| compound | symmetry | system | functional | remark | ΔEf [eV] |
|---|---|---|---|---|---|
| monoclinic ordered W0.75Mo0.25S0.5Se1.5 | Pm | V_W[0] (site 1 of 3), 24-atom supercell, referenced to the pure elements | PBE | doubtful: it includes the strain energy of another functional's geometry | 4.69 |
| tetragonal Sr2MnO4 | I4/mmm | Cu_i[0], 28-atom supercell, referenced to the pure elements | PBE | - | 3.54 |
| trigonal ordered Mg0.5Cd0.5S0.5Se0.5 | P3m1 | Mg_Cd[0], 36-atom supercell, referenced to the pure elements | r2SCAN | - | -1.54 |
| NiCo2S4 | I41/amd | neutral S vacancy, 28-atom cell, from the pure elements | PBE | - | 2.31 |